At the transition-state theory on HSE06-D3(BJ)//r2SCAN+rVV10 level, the reaction O-H* + Hf(NEtMe)4 → O-Hf(NEtMe)3* + HNEtMe (Hf(NEtMe)4 = tetrakis(ethylmethylamido)hafnium) at a full inhibitor layer of trimethoxy(propyl)silane (bound by Si(nPr)(OMe)3 + H* → SiC5H13O2* + CH4O; 2.5 per nm²) on amorphous HfO2 with 6.7 OH/nm² (1.19 nm² supercell, gas pressure 10 Pa) (remark: not checked against measurements; from a constrained structure, not a true saddle; one patch of a glass that a learned potential made; with estimated vibrations) shows a common logarithm of the forward reaction rate coefficient (per second, from the adsorbed state) at 250 °C of -29.4.

According to PBEsol on r2SCAN+rVV10 geometries, TiO2 (rutile phase, 8-f.u. supercell, 1 Ti replaced with Zr) ((110) film at +2% biaxial strain, space group Cm, the ideal rutile cell's axes a ≤ b) (remark: not checked against measurements; for one orientation of the dopants; its symmetry isn't settled) has a site-averaged aa component of the Ti Born effective charge tensor of 5.68 e, a bb component of the Born effective charge tensor averaged over Ti sites of 5.68 e, a ⟨Z*cc⟩ of Ti of 7.12 e, a site-averaged aa component of the Zr Born effective charge tensor of 5.96 e, a bb component of the Born effective charge tensor averaged over Zr sites of 5.96 e and a ⟨Z*cc⟩ of Zr of 7.17 e.